First-principles data

Within r2SCAN+rVV10, CaCdCl<sub>2</sub>H<sub>2</sub>O<sub>2</sub> (P3m1, trigonal) is found to have a bulk modulus of 51 GPa.

GeTaTi<sub>2</sub> (P4/mmm, tetragonal) was studied in r²SCAN, where its absorption of a small sphere in water (400 to 700 nm) equals 12 μm²/μm³ and its absorption of a small sphere in water (700 to 1350 nm) equals 4.7 μm²/μm³.

Cs<sub>3</sub>F<sub>9</sub>LaNa<sub>2</sub> (P-3m1, trigonal) was studied in r²SCAN, where its plasma frequency equals 0.68 eV, its rms Fermi velocity equals 0.84 ×10⁵ m/s, its resistivity times mean free path equals 97.8 ×10⁻¹⁶ Ω m², its lowest plasma frequency equals 0.12 eV, its highest plasma frequency equals 0.83 eV and its resistivity times mean free path along best axis equals 66.5 ×10⁻¹⁶ Ω m².

Bi<sub>2</sub>Pd<sub>2</sub>Te (Cmc2<sub>1</sub>, orthorhombic) was studied in r²SCAN, where its field gradient Vzz (Te) equals 18.2 ×10²¹ V/m² and its field gradient's asymmetry (Te) equals 0.13.

Within r2SCAN+U, CuNi2Ti3(PO4)6 (P1) is found to have a formation energy of -2.5 eV per atom.

Within r2SCAN+rVV10, AsSbTe<sub>3</sub> (Pnma, orthorhombic) is found to have a shear modulus of 14.3 GPa, a Young's modulus of 36.1 GPa, a Poisson ratio of 0.26, a density of 6.08 g/cm³, a hydrostatic bulk modulus of 23.6 GPa and a universal anisotropy index of 1.8.

Within r²SCAN, CuGaMgRh (F-43m, cubic) is found to have a nearest neighbours (Mg–Cu) of 2.62 Å and a nearest neighbours (Rh–Ga) of 2.62 Å.

Within r²SCAN, LiS<sub>2</sub>Sn (R-3m, rhombohedral) is found to have a reflectance (450 nm) of 29 %, a reflectance (550 nm) of 27 %, a reflectance (633 nm) of 22 % and a reflectance (650 nm) of 20 %.

Within r²SCAN, orthorhombic EuO<sub>3</sub>Sc is found to have an effective density of valence states at 300 K of 2.2e+20 per cm³, a distance to the next valence band of its spin of 0.00 eV and a distance to the valence top of the other spin of 0.41 eV.

O<sub>6</sub>Os<sub>2</sub>Zn (P4<sub>2</sub>/mnm, tetragonal) was studied in HSE06, where its calculated least direct gap equals 1.48 eV.

CoGaPt<sub>2</sub> (I4/mmm, tetragonal) was studied in r²SCAN, where its electrons per atom (filled shells, Pt 5d) equals 9.0, its band centre from the Fermi level (filled shells, Pt 5d) equals -3.89 eV, its electrons per atom (filled shells, Co 3d) equals 7.7, its band centre from the Fermi level (filled shells, Co 3d) equals -2.39 eV, its electrons per atom (filled shells, Ga 4s) equals 1.2 and its band centre from the Fermi level (filled shells, Ga 4s) equals -7.68 eV.

Within r2SCAN + SOC, CdN<sub>3</sub>O<sub>6</sub>Rb (R3, rhombohedral) is found to have a r2SCAN gap with the coupling of 2.72 eV.

GdFePoO$_{6}$ (#163) was studied in HSE06, where its sizes of the largest moments within atomic spheres (Gd) equals 6.90 μB and its sizes of the largest moments within atomic spheres (Fe) equals 4.06 μB.

Within r²SCAN, Mg3Ag2Sn (P4/mmm) is found to have a field gradient Vzz (Ag) of 1.01 ×10²¹ V/m², a field gradient's asymmetry (Ag) of 0.00, a field gradient Vzz (Sn) of -6.62 ×10²¹ V/m² and a field gradient's asymmetry (Sn) of 0.00.

Within r²SCAN, Ga<sub>3</sub>NiSc (Pnma, orthorhombic) is found to have a mean interband ε2 from 800 to 2500 nm of 36.

Within r²SCAN, InTi<sub>3</sub> (Pm-3n, cubic) is found to have a mean Bader charge (Ti) of 0.58 e and a mean Bader charge (In) of -1.73 e.